First-principles data

[DFT-r2SCAN] Ca₃NaSi₂N₅ in No. 15, temperature: 300: Γ_4ph/Γ_total of heat-carrying phonons at 300 K (r2SCAN, BTE) = 13.3 %, κ-weighted median phonon MFP (r2SCAN, BTE, 300 K) = 15.6 nm
[DFT-r2SCAN] Mn₄CdSe₈ in No. 216, temperature: 300: Γ_4ph/Γ_total of heat-carrying phonons at 300 K (r2SCAN, BTE) = 5.3 %, κ-weighted median phonon MFP (r2SCAN, BTE, 300 K) = 56.7 nm
[r2SCAN+rVV10] PtTh₆C₄ in No. 12, temperature: 300: Γ_4ph/Γ_total of heat-carrying phonons at 300 K (r2SCAN, BTE) = 12.8 %, κ-weighted median phonon MFP (r2SCAN, BTE, 300 K) = 4.8 nm, relative increase in κph at T = 300 K with all elements monoisotopic (r²SCAN including dispersion forces) = 0.04 %
[DFT-r2SCAN] Ho₂C₂Te in No. 12, temperature: 300, grain: 1: Γ_4ph/Γ_total of heat-carrying phonons at 300 K (r2SCAN, BTE) = 13.9 %, κ-weighted median phonon MFP (r2SCAN, BTE, 300 K) = 22.2 nm
[DFT-r2SCAN] InY₃O₆ in No. 206, temperature: 300, grain: 20: Γ_4ph/Γ_total of heat-carrying phonons at 300 K (r2SCAN, BTE) = 2.5 %
[DFT-r2SCAN] V₂MnO₅ in No. 63, temperature: 300: Γ_4ph/Γ_total of heat-carrying phonons at 300 K (r2SCAN, BTE) = 23.1 %, κ-weighted median phonon MFP (r2SCAN, BTE, 300 K) = 10.7 nm
[r2SCAN+rVV10] CuGeAsTe in No. 24, temperature: 300: Γ_4ph/Γ_total of heat-carrying phonons at 300 K (r2SCAN, BTE) = 10.0 %, κ-weighted median phonon MFP (r2SCAN, BTE, 300 K) = 111.2 nm
[r2SCAN+rVV10] GdSbTe₃ in No. 62, temperature: 300: Γ_4ph/Γ_total of heat-carrying phonons at 300 K (r2SCAN, BTE) = 7.0 %, κ-weighted median phonon MFP (r2SCAN, BTE, 300 K) = 14.8 nm
[DFT-r2SCAN] Na2VO3 in C2/c, temperature: 300: Γ_4ph/Γ_total of heat-carrying phonons at 300 K (r2SCAN, BTE) = 9.9 %, κ-weighted median phonon MFP (r2SCAN, BTE, 300 K) = 16.1 nm
[r2SCAN+rVV10] SnZrSe₄ in No. 10, temperature: 300: Γ_4ph/Γ_total of heat-carrying phonons at 300 K (r2SCAN, BTE) = 17.0 %, κ-weighted median phonon MFP (r2SCAN, BTE, 300 K) = 29.1 nm
[r2SCAN+D4] Si₂Se in No. 63: Γ_4ph/Γ_total of heat-carrying phonons at 300 K (r2SCAN, BTE) = 12.2 %, κ-weighted median phonon MFP (r2SCAN, BTE, 300 K) = 53.1 nm
[DFT-r2SCAN] CdAg₂SiSe₂S₂ in No. 7, temperature: 300: Γ_4ph/Γ_total of heat-carrying phonons at 300 K (r2SCAN, BTE) = 32.8 %
[r2SCAN+D4] AlAsO₃ in No. 148: Γ_4ph/Γ_total of heat-carrying phonons at 300 K (r2SCAN, BTE) = 1.8 %, κ-weighted median phonon MFP (r2SCAN, BTE, 300 K) = 175.4 nm, average lattice thermal conductivity κL at 300 K without isotope scattering (Boltzmann transport equation, r2SCAN) = 40.06 W/m-K
[DFT-r2SCAN] SnCdCu₂Te₂Se₂ in No. 5, temperature: 300: Γ_4ph/Γ_total of heat-carrying phonons at 300 K (r2SCAN, BTE) = 15.7 %, κ-weighted median phonon MFP (r2SCAN, BTE, 300 K) = 119.8 nm
[DFT-r2SCAN] Al₂EuS₄ in No. 70, temperature: 300: Γ_4ph/Γ_total of heat-carrying phonons at 300 K (r2SCAN, BTE) = 6.1 %, κ-weighted median phonon MFP (r2SCAN, BTE, 300 K) = 73.2 nm
[DFT-r2SCAN] CoLaN₃ in No. 100, temperature: 300: Γ_4ph/Γ_total of heat-carrying phonons at 300 K (r2SCAN, BTE) = 9.1 %, κ-weighted median phonon MFP (r2SCAN, BTE, 300 K) = 15.2 nm, increase in κL from natural abundance to isotopically pure at 300 K in r2SCAN = 0 %